First-principles data

According to DFT-HSE06, a neutral As-on-Cu antisite in In3CuAs2Se2 (space group No. 115) (32-atom cell, from the pure elements) (remark: doubtful: it includes the strain energy of another functional's geometry) has a defect formation energy of 3.78 eV.
According to DFT-HSE06, a neutral Tl-on-Ag antisite in Tl3AgTe2 (space group No. 14) (24-atom cell, from the pure elements) (remark: doubtful: it includes the strain energy of another functional's geometry) has a defect formation energy of 0.44 eV.
According to PET-MAD-S 1.6 (machine-learned potential), a neutral La vacancy (next to 1 Ge, 2 P and 3 Te) in La4GePTe2 (space group P2/m) (32-atom cell, from the pure elements) has a defect formation energy of 3.89 eV.
According to BLYP, a neutral native Ir interstitial in face-centered cubic iridium (27-atom cell, from the pure elements) (remark: doubtful: it includes the strain energy of another functional's geometry) has a defect formation energy of 13.63 eV.
At the DFT-r2SCAN level, the neutral Sc vacancy (site 4 of 4) in AlSc4YN6 (space group No. 8) (24-atom cell, from the pure elements) shows a defect formation energy of 10.43 eV.
At the MACE-MPA-0 (machine-learned potential) level, a neutral Co-on-Ni antisite in Rb2CoNi2S4 (space group Fmmm) (36-atom cell, from the pure elements) shows a defect formation energy of 0.40 eV.
At the DFT-r2SCAN level, a neutral O interstitial in SrPt3Si2 (space group P63/mmc) (36-atom cell, from the pure elements) shows a defect formation energy of -3.39 eV.
According to DFT-PBEsol, a neutral O interstitial in Rb2KNbO4 (space group I-42m) (32-atom cell, from the pure elements) has a defect formation energy of 0.12 eV.
At the SevenNet-l3i5+D3(BJ) (machine-learned potential) level, the neutral Cs vacancy (site 2 of 2) in Cs2BrClF2 (space group No. 107) (30-atom cell, from the pure elements) shows a defect formation energy of 4.57 eV.
At the SevenNet-0 (machine-learned potential) level, the neutral P vacancy (site 3 of 3) in Ga7P3As2Sb2 (space group No. 8) (42-atom cell, from the pure elements) shows a defect formation energy of 2.43 eV.
At the rev-vdW-DF2 level, a neutral native Se interstitial in Hf5S3Se5Te2 (space group No. 156) (45-atom cell, from the pure elements) (remark: doubtful: it includes the strain energy of another functional's geometry) shows a defect formation energy of 1.71 eV.
At the r2SCAN+SOC level, a neutral Zn-on-Nb antisite in ZnRh9Nb2 (space group No. 123) (48-atom cell, from the pure elements) (remark: doubtful: it includes the strain energy of another functional's geometry) shows a defect formation energy of 1.85 eV.
At the DFT-r2SCAN level, a neutral O vacancy (5-fold site) in Sr2ScSbO6 (space group C2/m) (30-atom cell, from the pure elements) shows a defect formation energy of 4.60 eV.
According to DFT-PBEsol, a neutral H interstitial in CdIn2GeO6 (space group R3) (40-atom cell, from the pure elements) has a defect formation energy of 0.39 eV.
According to SOGGA11, the neutral Si vacancy in Ge6SiC (space group No. 160) (32-atom cell, from the pure elements) (remark: doubtful: it includes the strain energy of another functional's geometry) has a defect formation energy of 3.16 eV.
According to BLYP, a neutral H interstitial in Sc5In2AlN8 (space group P2/m) (32-atom cell, from the pure elements) (remark: doubtful: it includes the strain energy of another functional's geometry) has a defect formation energy of 1.78 eV.
At the DFT-PBEsol level, a neutral Cu-on-Zn antisite (site 1 of 2) in Zn2CuAg (space group No. 119) (36-atom cell, from the pure elements) shows a defect formation energy of 0.23 eV.
According to DFT (LDA), the neutral As vacancy (site 2 of 2) in Ga3PAsSb (space group No. 156) (36-atom cell, from the pure elements) (remark: doubtful: it includes the strain energy of another functional's geometry) has a defect formation energy of 2.58 eV.
At the DFT-PBEsol level, the neutral Ti vacancy in Al5Rh4Ti (space group No. 123) (40-atom cell, from the pure elements) shows a defect formation energy of 2.14 eV.
According to AM05, the neutral O vacancy (next to 1 Sn) in SnLa6O12 (space group No. 148) (38-atom cell, from the pure elements) (remark: doubtful: it includes the strain energy of another functional's geometry) has a defect formation energy of -0.33 eV.
According to r2SCAN-L, the neutral C vacancy (site 3 of 4) in TiHf5C6 (space group No. 123) (48-atom cell, from the pure elements) (remark: doubtful: it includes the strain energy of another functional's geometry) has a defect formation energy of 1.13 eV.
At the DFT-r2SCAN level, the neutral Sn vacancy (site 2 of 2) in HgSn2MgTe4 (space group No. 10) (32-atom cell, from the pure elements) shows a defect formation energy of 0.16 eV.
According to DFT-r2SCAN, a neutral Sc-on-Li antisite in Ti2ScLiO6 (space group No. 146) (40-atom cell, from the pure elements) has a defect formation energy of -1.68 eV.
According to MACE-MPA-0 (machine-learned potential), a neutral Ge-on-Si antisite (next to 4 Ge) in Ge3Si2 (space group No. 15) (50-atom cell, Ge-rich) has a defect formation energy of 0.01 eV.
According to optPBE-vdW, the neutral Pb vacancy in a sheet of ZnPbTe2 (36-atom cell, from the pure elements) (remark: doubtful: it includes the strain energy of another functional's geometry) has a defect formation energy of 2.19 eV.
According to DFT-PBEsol, the neutral Ta vacancy (next to 7 Al, 5 Cu and 4 Ta) in Al4Cu4WTa3 (space group No. 8) (36-atom cell, from the pure elements) has a defect formation energy of 3.35 eV.
According to r2SCAN+D3(BJ), a neutral Ga-on-Mo antisite in GaMoO4 (space group No. 109) (36-atom cell, from the pure elements) (remark: doubtful: it includes the strain energy of another functional's geometry) has a defect formation energy of 1.13 eV.
At the GAM level, the neutral Sn vacancy in SnZr2 (space group No. 139) (27-atom cell, Sn-rich) (remark: doubtful: it includes the strain energy of another functional's geometry) shows a defect formation energy of 4.12 eV.
At the DFT-PBEsol level, a neutral Ge-on-Si antisite (site 1 of 2) in Sn3Ge3Si (space group No. 8) (42-atom cell, from the pure elements) shows a defect formation energy of -0.20 eV.
At the DFT-HSE06 level, a neutral Mo vacancy (site 1 of 5) in TaMo7N8 (space group Cm) (32-atom cell, from the pure elements) (remark: doubtful: it includes the strain energy of another functional's geometry) shows a defect formation energy of 1.55 eV.
At the DFT-HSE06 level, the neutral Ca vacancy in CuPd2Ca2 (space group No. 71) (30-atom cell, from the pure elements) (remark: doubtful: it includes the strain energy of another functional's geometry) shows a defect formation energy of 2.36 eV.
According to r2SCAN+rVV10, a neutral Cd vacancy (site 1 of 3) in Cd5ZnSe5Te (space group P3) (36-atom cell, from the pure elements) has a defect formation energy of 3.32 eV.